Computed values

Crystal, Symmetry, Case, Functional, Remark, Result
titanium nitride Ti₂₉N₃₅, No. 2, -, OFR2, -, ΔEf -1.78 eV atom⁻¹
lithium iron aluminum oxide Li₂FeAlO₄, No. 20, (3 3 2) surface, r²SCAN+U, may be polar, γ_surf 1.44 J/m^2
Cu₂MgSiTeSe₃(0 0 1) surface, No. 8, -, "band alignment (HSE06, as a correction to r²SCAN+rVV10)", -, HER driving force of conduction-band electrons at pH 7 from HSE06 0.60 eV; VBM offset below the O₂/H₂O redox level at pH 7 (HSE06) -0.01 eV; lesser of the H₂ and O₂ evolution margins in neutral water at the lowest-energy facet with the HSE06 hybrid functional -0.01 eV
magnesium hafnium tungsten carbide MgHf₂WC₄, No. 160, -, r2SCAN meta-GGA, -, calculated band-gap energy 0.00 eV
Ba-Ir-Al compound BaIrAl₂, No. 63, -, r2SCAN meta-GGA, -, ΔEf -0.69 eV atom⁻¹
SrMn₃(P₂O₇)₂, No. 14, -, r²SCAN+U, -, ΔEf -2.63 eV atom⁻¹
Ti7NbN8, Fm-3m, dilute O solute, r2SCAN meta-GGA, -, enthalpy of solution of O substituting for N -3.90 eV; heat of solution of oxygen on the nitrogen sublattice at the solubility limit 0.27 eV; change in supercell volume on replacing one nitrogen atom with oxygen 1.0 Å^3
SnNb₂SeS₄(1 0 0) surface, No. 14, -, r²SCAN+rVV10, -, γ_surf 0.20 J/m^2
nickel gallium antimonide Ni₃GaSb, No. 187, "(11-20) surface, no spin", r2SCAN meta-GGA, -, γ_surf 1.47 J/m^2
Ag2BiCu4O8, P2/c, -, r2SCAN meta-GGA, -, magnetic moment per atom 0.00 μB/atom
chalcopyrite AgAlS₂, No. 122, -, r²SCAN+rVV10, -, bulk modulus B0 73 GPa
Mg₆Zn₇InTe₇Se₇, No. 146, -, HSEsol, -, ρ 4.69 g cm⁻³; energy relative to the most stable decomposition products 67 meV per atom